According to PET-MAD-S 1.6 (machine-learned potential), Zr at the Hf position in Hf<sub>2</sub>Au [#139] (under -0.75% of biaxial strain in the (001) plane, 1 in 18) has a substitutional energy of 0.0 eV.
According to DFT (LDA), P at the C position in Si<sub>7</sub>C [#215] (1 in 4) (remark: doubtful: it includes the strain energy of another functional's geometry) has a substitutional energy of -1.7 eV.
According to PET-OMat-S (machine-learned potential), Sr at the Ba position in Ba<sub>2</sub>ZrSnO<sub>6</sub> [#123] (1 in 6) has a substitutional energy of 0.1 eV.
At the DFT (PBE) level, Sb substituting for Ge in SnGeSiN4 [Imma] (1 in 4) (remark: doubtful) shows a substitutional energy of 2.4 eV.
At the PBE+D3(BJ) level, Ga at the Si position (4-fold site) in cubic Si<sub>3</sub>N<sub>4</sub> (1 in 12) (remark: doubtful: it includes the strain energy of another functional's geometry) shows a substitutional energy of 3.4 eV.
At the SevenNet-0 (machine-learned potential) level, Cr at the W position in WMo<sub>2</sub> [#164] (1 in 9) shows a substitutional energy of 0.0 eV.
At the PBE+D3 level, N at the S position in CdZnSSe [#156] (under -1% of biaxial strain in the (0001) plane (on the ordered crystal's own axes), 1 in 9) (remark: doubtful: it includes the strain energy of another functional's geometry) shows a substitutional energy of 3.5 eV.
According to DFT (r2SCAN), Sn at the Al position (next to 2 P and 2 Sb) in Al<sub>3</sub>PSb<sub>2</sub> [#8] (1 in 15) (remark: doubtful: it includes the strain energy of another functional's geometry) has a substitutional energy of 1.4 eV.
At the DFT (PBEsol) level, Hf at the Ta position in TaRe [#65] (1 in 16) (remark: doubtful: it includes the strain energy of another functional's geometry) shows a substitutional energy of 0.0 eV.
At the PET-OMAD-S (machine-learned potential) level, Hg at the Al position in zincblende AlP [#216] (1 in 16) shows a substitutional energy of 2.0 eV.
At the DFT (PBEsol) level, Cu at the Zr position in HfZrO<sub>4</sub> [#4] (1 in 4) (remark: doubtful: it includes the strain energy of another functional's geometry) shows a substitutional energy of 11.7 eV.
According to DFT (PBEsol), As at the N position (next to 6 Ta) in TaWN<sub>2</sub> [#25] (1 in 12) (remark: doubtful: it includes the strain energy of another functional's geometry) has a substitutional energy of 5.1 eV.